First-principles data

Within GGA-PBEsol, indium (In) in I4/mmm, tetragonal (body-centred tetragonal structure, in tension along [110], other stresses relaxed) (remark: the same calculation in r2SCAN missed its lab check; in r2SCAN the structure is unstable, or nearly so, even before it's strained; so low a stress is rough, and there may be a later peak; the functionals may not fail in the same way; earlier instabilities weren't tested) is found to have an ideal tensile strength (first peak of the true stress) of 0.11 GPa.
An ordered alloy with P on 1 of 8 As sites in GaAs in F-43m (neutral Ga8As7P cell of symmetry F-43m, in tension along [111], other stresses relaxed) was studied in r²SCAN (remark: not checked against measurements; earlier instabilities weren't tested), where its ideal tensile strength (first peak of the true stress) equals 13.4 GPa, its engineering tensile strain at the peak stress equals 15 % and its change in the ideal tensile strength from the pure host's equals 1.9 %.
silicon (Si) in Fd-3m, cubic ([100] tensile deformation with full transverse and shear relaxation) was studied in RPBE (remark: the same calculation in r2SCAN missed its lab check), where its ideal tensile strength (first peak of the true stress) equals 25.9 GPa.
Within r²SCAN, the N interstitial at the Σ9 [1-10](114) symmetrical tilt boundary in bcc Mo (0.21 nm² of boundary per N atom, tensile test along the boundary normal at T = 0 K, in-plane lattice constants held fixed, 36-site bicrystal, shortest in-plane dimension 4.5 Å, boundary separation 14 Å) (remark: not checked against measurements; usually a few % past an instability) is found to have an ideal tensile strength (the highest normal stress) of 31.6 GPa.
An ordered alloy with Y on 1 of 2 Al sites in aluminum nitride (AlN) in P63mc, hexagonal (wurtzite phase, neutral AlYN2 cell with P3m1 symmetry, Y ordered in complete (0001) layers, under uniaxial tensile stress along [0001]) was studied in r²SCAN (remark: not checked against measurements; earlier instabilities weren't tested), where its ideal tensile strength (first peak of the true stress) equals 26.3 GPa, its engineering tensile strain at the peak stress equals 17.5 % and its change in the ideal tensile strength from the pure host's equals -38.5 %.
indium phosphide (InP) in F-43m, cubic (constant hydrostatic P = 4 GPa, tension ∥ [100], other σ_ij relaxed, σ and ε referenced to the state under P alone) was studied in HSE06 on r²SCAN geometries (remark: not checked against measurements; in r2SCAN an instability sets in before the peak), where its ideal tensile strength (estimated at r2SCAN's peak strain) equals 23.6 GPa.
Within RPBE, ruthenium aluminide (RuAl) in Pm-3m, cubic ([110] tensile deformation with full transverse and shear relaxation) (remark: the same calculation in r2SCAN missed its lab check; in r2SCAN an instability sets in before the peak) is found to have an ideal tensile strength (first peak of the true stress) of 32.9 GPa.
Within r²SCAN, titanium nitride (TiN) in Fm-3m, cubic ([100] tensile deformation with full transverse and shear relaxation) (remark: this method missed its lab check; in r2SCAN an instability sets in before the peak) is found to have an ideal tensile strength (first peak of the true stress) of 34.1 GPa and a ratio of the ideal strength to the Young's modulus of 0.058.